DFT results

formula  system  functional  remark  result
a-InGaZnO₄ (low density, 4.75 g/cc)  In atom (bonded to 5 O; 3.41 Å from the defect) at interstitial H (charge +1; as a hydroxyl; nearest metals Ga at 2.5 Å, In at 2.8 Å, In at 2.9 Å, In at 3.0 Å and In at 3.0 Å)  HSE06 on r²SCAN geometries  such values missed their lab check, which had only other elements; a learned potential made the glass; includes a lasting rearrangement of the glass  indium-115 quadrupolar coupling C_Q -189 MHz
a-InGaZnO (In:Ga:Zn = 2:1:1)  In atom (bonded to 6 O at 2.11 to 2.46 Å), quenched structure 6, no defects  HSE06 on r²SCAN geometries  such values missed their lab check, which had only other elements; a learned potential made the glass  indium-115 quadrupolar coupling C_Q 236 MHz
a-InGaZnO (In:Ga:Zn = 2:2:1)  In atom (bonded to 6 O; to 5 O without the defect; 2.70 Å from the defect) at interstitial H (charge +1; as a hydroxyl; nearest metals Ga at 2.4 Å, Zn at 2.6 Å, In at 2.7 Å, Ga at 2.8 Å and In at 2.9 Å)  HSE06 on r²SCAN geometries  such values missed their lab check, which had only other elements; a learned potential made the glass  indium-115 quadrupolar coupling C_Q -383 MHz
a-InGaZnO (In:Ga:Zn = 10:1:1)  In atom (bonded to 6 O; to 7 O without the defect; 2.60 Å from the defect) at an O vacancy (charge 0; the missing O was bonded to 4 In; nearest metals In at 1.7 Å, In at 2.3 Å, In at 2.6 Å, In at 2.7 Å and Ga at 3.4 Å)  DFT-r2SCAN  such values missed their lab check, which had only other elements; a learned potential made the glass; it may ionize in a larger cell  indium-115 quadrupolar coupling C_Q -148 MHz; electric field gradient asymmetry parameter 0.61